DFT results

rhombohedral BaSrZn$_2$ (space group R3m, rhombohedral), neutral vacant zinc site (site 2 of 2), 28-atom simulation cell by DFT-r2SCAN → mean outward shift of the defect site's first shell of neighbours 0.161 Å, largest shift of a host atom 0.163 Å